The (101) surface of Rb2Hg2SnI4 [No. 139] (12.5 Å thick layer) was studied in PBEsol, where its IP equals 4.35 eV.

The (11-20) surface of FrLuS2 [No. 194] (6.0 Å thick layer) was studied in PBEsol, where its IP equals 3.78 eV.

Within HISS+SOC, the (110) surface of Cs2RbScF6 [Fm-3m] (13.2 Å film) is found to have an IP of 9.37 eV.

The (11-20) surface of ordered Cd0.25Hg0.75Te [No. 160] (11.5 Å thick layer) was studied in r2SCAN+D3(BJ)-ATM, where its IP equals 5.16 eV.

Within r2SCAN, the (100) surface of ordered FrBr0.8I0.2 [No. 71] (7.9 Å thick layer) is found to have an IP of 5.32 eV.

The (100) surface of Sr2CuGaO3S [No. 129] (9.6 Å thick layer) was studied in r2SCAN, where its IP equals 3.07 eV.

Within HSE06, the (0001) surface of NiGeO3 [R-3] (4.5 Å film) is found to have an IP of 6.69 eV.

Within HSE06, the (110) surface of ZnMoO4 [No. 13] (10.8 Å thick layer) is found to have an IP of 9.19 eV.

Within TASK, a freestanding sheet of AuAlClBr3 (remark: doubtful) is found to have an IP of 7.09 eV.

The (001) surface of ordered SrSe0.8Te0.2 [No. 87] (9.4 Å thick layer) was studied in r2SCAN+D3(BJ), where its IP equals 4.68 eV.

Within HISS, the (001) surface of WVO4 [No. 113] (11.1 Å thick layer) is found to have an IP of 6.44 eV.

Within HISS+SOC, the (001) surface of Ba4Bi2S [C2/m] (8.4 Å film) is found to have an IP of 3.10 eV.

The (11-20) surface of ordered Hg0.5Zn0.5S0.5Se0.5 [No. 160] (8.1 Å thick layer) was studied in LDA, where its IP equals 5.90 eV.

The (010) surface of Sr2Bi2O2Se3 [No. 12] (8.1 Å thick layer) was studied in rev-vdW-DF2, where its IP equals 4.57 eV.

Within HSE06, the (100) surface of CaFeO2Cl [No. 12] (9.4 Å thick layer) (remark: not the ground state) is found to have an IP of 6.85 eV.

Within r2SCAN+D3(BJ), the (100) surface of CsSrCl3 [P4/mbm] (3.9 Å film) is found to have an IP of 6.65 eV.

The (010) surface of Zn3SSe2 [No. 9] (17.6 Å thick layer) was studied in r2SCAN, where its IP equals 6.01 eV.

Within HSEsol, the (001) surface of CdZrF6 [Fm-3m] (8.4 Å film) is found to have an IP of 11.51 eV.

The (100) surface of In2AlPSb2 [No. 119] (6.6 Å thick layer) was studied in HISS+SOC, where its IP equals 5.24 eV.

The (11-20) surface of Mg2Pb2SnS5 [No. 160] (7.9 Å thick layer) was studied in HSE06 (remark: doubtful: the cells may differ in a second way, such as a distortion that only some of them made, so their differences needn't come from the stated change), where its IP equals 5.38 eV.

The (010) surface of Hf2RuPdBi2 [I-42d] (4.5 Å film) was studied in HSE06, where its IP equals 4.17 eV.

The (0001) surface of NpCl3 [No. 176] (6.3 Å thick layer) was studied in PBEsol, where its IP equals 4.28 eV.

Substitutional Sr on the Ca site in a sheet of CaHI (x_Sr = 12.5%) was studied in HSE06, where its IP equals 7.19 eV.

Within HSE06, the (010) surface of ordered In0.25Al0.75P [No. 8] (5.9 Å thick layer) is found to have an IP of 6.15 eV.